First-principles data

Compound & Space group & Theory & Remark & ΔE$_{f}$ [eV per atom] \\
\hline
AsCa$_{2}$PRb$_{2}$ & P4mm, No. 99 & DFT-r2SCAN & - & -1.00 \\
cesium germanium bromide (CsGeBr$_{3}$) & Pnma, No. 62 & DFT-PBEsol & - & -1.23 \\
Sn3Si2 & Imm2 & PET-OMAD-S (machine-learned potential) & - & 0.13 \\
Hf$_{2}$MoPt & P4/mmm, No. 123 & TM & - & -0.62 \\
Sn3SiGe4 & R3m & DFT-r2SCAN & - & 0.12 \\
As$_{2}$AuLaZn & P3m1, No. 156 & DFT-HSE06 & - & -0.83 \\
LaNa$_{2}$S$_{3}$ScSe & Pm, No. 6 & DFT-r2SCAN & - & -2.02 \\
Al$_{3}$Mg$_{2}$Ni & P6$_{3}$/mmc, No. 194 & DFT-r2SCAN & - & -0.26 \\
As$_{4}$Si$_{3}$ & P6$_{3}$/m, No. 176 & DFT-r2SCAN & - & 0.18 \\
Au$_{2}$Cu & I4/mcm, No. 140 & SCAN & doubtful: it includes the strain energy of another functional's geometry & 0.02 \\
IrMgNiZr & F$\bar{4}$3m, No. 216 & DFT-PBEsol & - & -0.54 \\
LaN$_{2}$W & P4/mmm, No. 123 & DFT-HSE06 & doubtful: it includes the strain energy of another functional's geometry & -1.01 \\
CHfNTi & I4$_{1}$md, No. 109 & PET-MAD-S 1.6 (machine-learned potential) & - & -1.56 \\
Ga2BiPO8 & Cmmm & r²SCAN+D4 & - & -1.69 \\
PbRuF6 & R-3 & DFT-r2SCAN & - & -2.20 \\
La$_{2}$PtSn$_{3}$ & Imm2, No. 44 & DFT-HSE06 & - & -0.90 \\
BNi$_{4}$P & P4/mmm, No. 123 & DFT (LDA) & - & -0.42 \\
BSiPN4 & R3 & r²SCAN+rVV10 & doubtful: it includes the strain energy of another functional's geometry & -1.05 \\
Al$_{2}$InLi$_{3}$Se$_{6}$ & I$\bar{4}$, No. 82 & MACE-MPA-0 (machine-learned potential) & - & -1.03 \\
Cl$_{3}$Cs & R$\bar{3}$m, No. 166 & r²SCAN+rVV10+SOC & - & -1.34 \\
Ba$_{2}$Pt$_{2}$Zn & R$\bar{3}$m, No. 166 & DFT-PBEsol & - & -0.58 \\
Hf$_{2}$W & I4/mmm, No. 139 & DFT-r2SCAN & - & 0.15 \\
As$_{3}$BGa$_{4}$Sb$_{2}$ & Cm, No. 8 & DFT-r2SCAN & - & -0.21 \\
V2In2N & R-3m & PET-MAD-S 1.6 (machine-learned potential) & - & -0.59 \\
HfPtRh & P6$_{3}$/mmc, No. 194 & PET-MAD-S 1.6 (machine-learned potential) & - & -1.01 \\
Au$_{8}$F$_{6}$O & R$\bar{3}$, No. 148 & r²SCAN+D3(BJ)-ATM & - & -0.38 \\
Mo4B2SnGe & P-6m2 & DFT (LDA) & - & -0.24 \\
Cl$_{2}$Rb & I4/mmm, No. 139 & PET-OMAD-S (machine-learned potential) & - & -1.38 \\
B$_{2}$Ir$_{3}$Y & P6/mmm, No. 191 & DFT-HSE06 & - & -0.84 \\
FeNiSi$_{2}$Zr & I$\bar{4}$m2, No. 119 & MACE-MPA-0 (machine-learned potential) & - & -0.74 \\
Ba4Si2Se7S & Pm & DFT-r2SCAN & - & -1.73 \\
Ta$_{3}$TiW$_{4}$ & Pmm2, No. 25 & PET-OMAD-S (machine-learned potential) & - & 0.05 \\